Calculated properties

Within PET-OMat-S (machine-learned potential), Ac2SeSBr2 (space group P-4m2) (+1% biaxial strain in the (001) plane) is found to have an E(ε) − E(0) of 1.976 meV per atom and a mean in-plane stress σ∥ (positive = tensile) of 0.939 GPa. Ag3V2Zn (space group P4/mmm) (with the lattice vectors of V2Pt3Zn) was studied in GGA-PBEsol, where its ρλ product along [001] equals 18.17 10⁻¹⁶ Ω m². Within r²SCAN, Nb5Mo3 (space group P4/mmm) (at 3 GPa) is found to have a volume change of -1.378 %. CoNiW2P4 (space group P-3m1) was studied in PBEsol+DMFT, where its maximum long-time d-shell magnetic moment in the paramagnetic phase equals 0.057 Bohr magnetons, its largest instantaneous d-electron local moment equals 1.308 Bohr magnetons and its quasiparticle mass enhancement factor m*/mb equals 1.119. Within GGA-PBEsol, EuGe2Ir (space group R-3m) is found to have a vt (polycrystal) of 1.806 km s⁻¹ and a Debye temperature from elastic constants of 226.0 K. Within GGA-PBEsol, YCdCu (space group I4mm) (remark: without LO-TO splitting) is found to have a highest-frequency Γ mode without LO–TO splitting of 164 cm^-1. K2ZnCdSTe2 (space group Cm) was studied in r²SCAN, where its average distance from Cd to the nearest atom equals 2.486 Å and its average distance from Zn to the nearest atom equals 2.287 Å. AuCd5Pd2 (space group Cmmm) was studied in r²SCAN+SOC, where its cell volume per atom equals 18.1 A^3/atom. Ge3C (space group R-3m) was studied in MACE-MPA-0 (machine-learned potential), where its cell volume per atom equals 17.4 A^3/atom. antiperovskite HgMn3N was studied in PBEsol+DMFT (remark: not the ground state), where its calculated band gap Eg equals 0.00 eV. Within r²SCAN, AgBaCuS4V (space group C2) is found to have a cell volume per atom of 22.8 A^3/atom. Nb3MoW2Ru3Ni3 (space group P-1) was studied in HSE, where its formation energy per atom equals -0.07 eV/atom.